Simulation summary

We ran r2SCAN on monoclinic BN2Na3 in No. 14 (-1.6% biaxial strain in the (100) plane) and found that its longest distance from N to its first shell of neighbours is 1.346 Å.

We ran LDA on monoclinic GeMg2N4Si in No. 7 (+0.75% uniaxial strain along [100]) and found that its longest distance from N to its first shell of neighbours is 2.099 Å and its mean transverse strain is -0.164 %.